Computed values

TiAl [P4/mmm], L1₀ structure, shear on the (001) plane in the [100] direction, all other stress components relaxed by r2SCAN (remark: run without spin, though a magnetic state lies lower at the highest stress) → shear force per unit deformed area at 1.4% shear strain 1.74 GPa, shear force per unit deformed area at 3.5% shear strain 4.32 GPa, shear force per unit deformed area at 7% shear strain 8.42 GPa, shear force per unit deformed area at 10.5% shear strain 12.1 GPa, shear force per unit deformed area at 14% shear strain 15.1 GPa, shear force per unit deformed area at 17.5% shear strain 17.0 GPa
AlAs [F4̄3m], sheared along [001] on (110), cell otherwise free to relax by RPBE → shear force per unit deformed area at 21% shear strain 10.3 GPa, shear force per unit deformed area at 24.5% shear strain 11.7 GPa, shear force per unit deformed area at 28% shear strain 12.7 GPa, shear force per unit deformed area at 29.8% shear strain 13.0 GPa
MgAl₂O₄ [Fd3̄m], spinel structure, shear on (111) along [11̄0], other stresses relaxed by r2SCAN → shear force per unit deformed area at 21% shear strain 11.5 GPa, shear force per unit deformed area at 24.5% shear strain 12.5 GPa
MoSi₂ [P6₂22], C40 crystal, shear plane (0001), shear direction [1̄21̄0], cell otherwise free to relax by PBEsol (remark: treated as a metal, though r2SCAN gives it a small gap) → shear force per unit deformed area at 1.4% shear strain 2.09 GPa, shear force per unit deformed area at 3.5% shear strain 5.20 GPa, shear force per unit deformed area at 7% shear strain 10.3 GPa, shear force per unit deformed area at 10.5% shear strain 15.1 GPa, shear force per unit deformed area at 14% shear strain 19.4 GPa, shear force per unit deformed area at 17.5% shear strain 23.1 GPa
GeTe [R3m], polar rhombohedral, shear system (112̄0)[1̄101], other five stress components relaxed by RPBE → shear force per unit deformed area at 1.4% shear strain 0.33 GPa, shear force per unit deformed area at 3.5% shear strain 0.79 GPa, shear force per unit deformed area at 5.2% shear strain 1.08 GPa, shear force per unit deformed area at 6.1% shear strain 1.18 GPa
AlN [F-43m], in shear on (111) along [11-2], other stresses relaxed by r2SCAN → shear force per unit deformed area at 21% shear strain 10.6 GPa, shear force per unit deformed area at 24.5% shear strain 11.3 GPa, shear force per unit deformed area at 28% shear strain 12.1 GPa, shear force per unit deformed area at 31.5% shear strain 12.7 GPa, shear force per unit deformed area at 35% shear strain 13.2 GPa, shear force per unit deformed area at 38.5% shear strain 13.0 GPa
InP [F4̄3m], ordered N-for-P substitution (1 per 8 P sites), In₈P₇N (F4̄3m), uncharged cell, pure shear stress on (111) along [112̄], other stresses zero by PBEsol → shear force per unit deformed area at 28.9% shear strain 3.18 GPa, shear force per unit deformed area at 29.8% shear strain 2.99 GPa, shear force per unit deformed area at 31.5% shear strain 3.01 GPa
Be [P6₃/mmc], sheared along [1̄21̄0] on (101̄0), cell otherwise free to relax by RPBE → shear force per unit deformed area at 15.7% shear strain 13.9 GPa, shear force per unit deformed area at 17.5% shear strain 13.6 GPa, shear force per unit deformed area at 21% shear strain 9.00 GPa
NbAl₃ [I4/mmm], D0₂₂, ideal shear in the (001)[010] system, relaxed (other stresses zero) by PBEsol (remark: past the first instability in r2SCAN) → shear force per unit deformed area at 24.5% shear strain 18.7 GPa, shear force per unit deformed area at 28% shear strain 19.4 GPa, shear force per unit deformed area at 31.5% shear strain 19.5 GPa, shear force per unit deformed area at 35% shear strain 19.1 GPa
RuSi [Pm3̄m], shear plane (110), shear direction [001], isotropic tension held at 2 GPa, remaining stresses relaxed, with the hydrostatically expanded crystal as the stress and strain reference by RPBE (remark: past the first instability in r2SCAN) → shear force per unit deformed area at 35% shear strain 13.7 GPa, shear force per unit deformed area at 38.5% shear strain 13.6 GPa, shear force per unit deformed area at 42% shear strain 13.4 GPa
FeAl [Pm3̄m], sheared along [001] on (110), cell otherwise free to relax by RPBE → shear force per unit deformed area at 1.4% shear strain 1.98 GPa, shear force per unit deformed area at 3.5% shear strain 4.90 GPa, shear force per unit deformed area at 7% shear strain 9.47 GPa, shear force per unit deformed area at 10.5% shear strain 13.4 GPa, shear force per unit deformed area at 14% shear strain 16.5 GPa
TiO₂ [P4₂/mnm], rutile structure, shear on the (010) plane in the [001] direction, remaining stresses relaxed to zero by RPBE (remark: past the first instability in r2SCAN) → shear force per unit deformed area at 24.5% shear strain 22.3 GPa, shear force per unit deformed area at 28% shear strain 23.7 GPa, shear force per unit deformed area at 31.5% shear strain 24.0 GPa, shear force per unit deformed area at 33.2% shear strain 23.6 GPa, shear force per unit deformed area at 35% shear strain 22.7 GPa
Mo3Si [Pm-3n], Cr3Si-type structure, in shear on (001) along [110], other stresses relaxed by r2SCAN → shear force per unit deformed area at 21% shear strain 20.7 GPa, shear force per unit deformed area at 24.5% shear strain 22.3 GPa, shear force per unit deformed area at 28% shear strain 22.9 GPa, shear force per unit deformed area at 31.5% shear strain 22.8 GPa, shear force per unit deformed area at 35% shear strain 22.0 GPa
Ru [Fm3̄m], sheared along [100] on (001), cell otherwise free to relax by RPBE → shear force per unit deformed area at 1.4% shear strain 3.21 GPa, shear force per unit deformed area at 3.5% shear strain 8.04 GPa
Ti₅Si₃ [P6₃/mcm], Mn₅Si₃-type phase, under pure shear stress on (011̄0) along [21̄1̄0] by RPBE → shear force per unit deformed area at 21% shear strain 16.7 GPa, shear force per unit deformed area at 24.5% shear strain 18.6 GPa, shear force per unit deformed area at 28% shear strain 19.5 GPa, shear force per unit deformed area at 29.8% shear strain 19.4 GPa
W [Pm3̄n], A15 crystal, shear plane (001), shear direction [110], cell otherwise free to relax by PBEsol (remark: past the first instability in r2SCAN) → shear force per unit deformed area at 28% shear strain 20.6 GPa, shear force per unit deformed area at 31.5% shear strain 21.1 GPa, shear force per unit deformed area at 35% shear strain 21.8 GPa, shear force per unit deformed area at 38.5% shear strain 22.8 GPa, shear force per unit deformed area at 42% shear strain 23.2 GPa, shear force per unit deformed area at 43.8% shear strain 22.7 GPa
TiB₂ [P6/mmm], AlB₂-type phase, under pure shear stress on (101̄0) along [1̄21̄0] by PBEsol → shear force per unit deformed area at 1.4% shear strain 4.25 GPa, shear force per unit deformed area at 3.5% shear strain 10.6 GPa, shear force per unit deformed area at 7% shear strain 21.0 GPa, shear force per unit deformed area at 10.5% shear strain 31.0 GPa, shear force per unit deformed area at 14% shear strain 40.4 GPa, shear force per unit deformed area at 17.5% shear strain 48.9 GPa
ZrSi₂ [Cmcm], C49 phase (c < a < b setting), (010)[001] shear, remaining stress components relaxed to zero by RPBE → shear force per unit deformed area at 19.2% shear strain 13.2 GPa, shear force per unit deformed area at 21% shear strain 12.1 GPa
NbN [Fm3̄m], sheared along [100] on (001), cell otherwise free to relax by RPBE (remark: in r2SCAN the structure is unstable, or nearly so, even before it's strained) → shear force per unit deformed area at 12.2% shear strain 6.85 GPa, shear force per unit deformed area at 14% shear strain 6.08 GPa
CuAl₂ [I4/mcm], C16 crystal, shear plane (110), shear direction [001], cell otherwise free to relax by r2SCAN → shear force per unit deformed area at 21% shear strain 7.17 GPa, shear force per unit deformed area at 22.8% shear strain 7.71 GPa
Pd₂Al₃ [P3̄m1], Ni2Al3-type (D5₁₃), relaxed shear on (101̄1) along [1̄21̄0] by PBEsol (remark: the indices depend on the axes' setting, which may be turned 180° about c from the usual one; past the first instability in r2SCAN) → shear force per unit deformed area at 24.5% shear strain 12.9 GPa, shear force per unit deformed area at 28% shear strain 12.7 GPa, shear force per unit deformed area at 31.5% shear strain 12.4 GPa
VN [Fm-3m], in shear on (111) along [11-2], other stresses relaxed by r2SCAN (remark: in r2SCAN the structure is unstable, or nearly so, even before it's strained) → shear force per unit deformed area at 1.4% shear strain 2.75 GPa, shear force per unit deformed area at 3.5% shear strain 6.74 GPa, shear force per unit deformed area at 7% shear strain 12.7 GPa, shear force per unit deformed area at 10.5% shear strain 16.0 GPa, shear force per unit deformed area at 14% shear strain 18.4 GPa, shear force per unit deformed area at 17.5% shear strain 22.6 GPa
Al3Sc [Pm-3m], L12 structure, in shear on (110) along [001], other stresses relaxed by RPBE → shear force per unit deformed area at 1.4% shear strain 0.99 GPa, shear force per unit deformed area at 3.5% shear strain 2.41 GPa, shear force per unit deformed area at 7% shear strain 4.60 GPa, shear force per unit deformed area at 10.5% shear strain 6.76 GPa, shear force per unit deformed area at 14% shear strain 8.69 GPa, shear force per unit deformed area at 17.5% shear strain 10.2 GPa
PtAl2 [Fm-3m], fluorite-type structure, under a constant hydrostatic pressure of 8 GPa, in shear on (001) along [110], other stresses relaxed, stress and strain counted from the hydrostatic state by RPBE → shear force per unit deformed area at 1.4% shear strain 0.63 GPa, shear force per unit deformed area at 3.5% shear strain 1.48 GPa, shear force per unit deformed area at 7% shear strain 2.99 GPa
TaAl3 [I4/mmm], D022 structure, in shear on (110) along [1-10], other stresses relaxed by RPBE → shear force per unit deformed area at 1.4% shear strain 1.04 GPa, shear force per unit deformed area at 3.5% shear strain 2.59 GPa, shear force per unit deformed area at 7% shear strain 5.08 GPa, shear force per unit deformed area at 10.5% shear strain 7.23 GPa, shear force per unit deformed area at 14% shear strain 8.82 GPa
CdTe [F-43m], in shear on (110) along [1-10], other stresses relaxed by PBEsol → shear force per unit deformed area at 1.4% shear strain 0.12 GPa, shear force per unit deformed area at 3.5% shear strain 0.30 GPa, shear force per unit deformed area at 7% shear strain 0.59 GPa, shear force per unit deformed area at 10.5% shear strain 0.86 GPa, shear force per unit deformed area at 14% shear strain 1.10 GPa, shear force per unit deformed area at 17.5% shear strain 1.32 GPa
Fe [Im3̄m], sheared along [1̄1̄1] on (123), cell otherwise free to relax by PBEsol (remark: functionals differ widely for this metal) → shear force per unit deformed area at 18.7% shear strain 8.92 GPa, shear force per unit deformed area at 21% shear strain 8.76 GPa, shear force per unit deformed area at 24.5% shear strain 7.60 GPa
TaN [P6̄m2], WC-type phase, under pure shear stress on (112̄0) along [0001] by PBEsol (remark: past the first instability in r2SCAN) → shear force per unit deformed area at 17.5% shear strain 34.1 GPa, shear force per unit deformed area at 21% shear strain 36.2 GPa, shear force per unit deformed area at 23% shear strain 36.7 GPa, shear force per unit deformed area at 24.5% shear strain 36.5 GPa, shear force per unit deformed area at 26.2% shear strain 35.4 GPa, shear force per unit deformed area at 28% shear strain 33.4 GPa
HfB₂ [P6/mmm], AlB₂-type phase, under pure shear stress on (0001) along [11̄00] by PBEsol → shear force per unit deformed area at 1.4% shear strain 3.87 GPa, shear force per unit deformed area at 3.5% shear strain 9.61 GPa, shear force per unit deformed area at 7% shear strain 18.7 GPa, shear force per unit deformed area at 10.5% shear strain 26.9 GPa, shear force per unit deformed area at 14% shear strain 33.8 GPa, shear force per unit deformed area at 17.5% shear strain 39.1 GPa
Ge [Fd3̄m], ordered In-for-Ge substitution (1 per 16 Ge sites), Ge₁₅In (F4̄3m), uncharged cell, pure shear stress on (111) along [112̄], other stresses zero by r2SCAN → shear force per unit deformed area at 21% shear strain 5.15 GPa, shear force per unit deformed area at 24.5% shear strain 5.40 GPa, shear force per unit deformed area at 25.9% shear strain 5.42 GPa, shear force per unit deformed area at 28% shear strain 5.38 GPa, shear force per unit deformed area at 31.5% shear strain 5.35 GPa, shear force per unit deformed area at 35% shear strain 5.27 GPa
CoAl [Pm3̄m], sheared along [1̄1̄1] on (123), cell otherwise free to relax by r2SCAN → shear force per unit deformed area at 21% shear strain 13.9 GPa, shear force per unit deformed area at 24.5% shear strain 14.3 GPa, shear force per unit deformed area at 28% shear strain 14.4 GPa, shear force per unit deformed area at 31.5% shear strain 14.2 GPa, shear force per unit deformed area at 35% shear strain 13.6 GPa
Si [P6₃/mmc], hexagonal-diamond structure, in shear on (10-10) along [-12-10], other stresses relaxed by RPBE → shear force per unit deformed area at 1.4% shear strain 0.94 GPa, shear force per unit deformed area at 3.5% shear strain 2.30 GPa, shear force per unit deformed area at 7% shear strain 4.46 GPa, shear force per unit deformed area at 10.5% shear strain 6.21 GPa, shear force per unit deformed area at 14% shear strain 7.71 GPa, shear force per unit deformed area at 17.5% shear strain 8.83 GPa